Calculated properties

hexagonal boron nitride, defect pair of substitutional C on the B site and substitutional Be on the B site, at the measured lattice, charge -1, spin 1/2, about Cs symmetry, nucleus: N with 1 C at 1.36 Å, 1 B at 1.41 Å and 1 Be at 1.56 Å, 1.36 Å from the atom with the most spin by HSE06 → a_iso(¹⁴N) -6.96 MHz, axial part b of the ¹⁴N hyperfine interaction (A∥ = a_iso + 2b) 1.53 MHz, C_Q(¹⁴N) -2.70 MHz, quadrupolar asymmetry parameter η_Q 0.86, net spin within the atom's Voronoi cell 0.034 electrons, spin-up minus spin-down s occupation in the atom's PAW sphere -0.003 electrons
aluminum nitride, defect pair of substitutional Sc on the Al site and substitutional Mg on the Al site, charge 0, spin 1/2, about Cs symmetry, nucleus: N with 4 Al at 1.89 Å, 2.9 Å from the atom with the most spin, mean of 2 alike by HSE06 → a_iso(¹⁴N) 2.65 MHz, axial part b of the ¹⁴N hyperfine interaction (A∥ = a_iso + 2b) 3.11 MHz, C_Q(¹⁴N) 0.36 MHz, quadrupolar asymmetry parameter η_Q 0.25, net spin within the atom's Voronoi cell 0.055 electrons, spin-up minus spin-down s occupation in the atom's PAW sphere 0.002 electrons
gallium(III) nitride, defect pair of interstitial F and substitutional Fe on the Ga site, charge -1, spin 5/2, about Cs symmetry, nucleus: N with 3 Ga at 1.90 to 1.99 Å and 1 Fe at 2.04 Å, 2.04 Å from the atom with the most spin, mean of 2 alike by PBEsol on HSE06 geometries → a_iso(¹⁴N) 5.81 MHz, axial part b of the ¹⁴N hyperfine interaction (A∥ = a_iso + 2b) 1.38 MHz, C_Q(¹⁴N) -0.84 MHz, net spin within the atom's Voronoi cell 0.191 electrons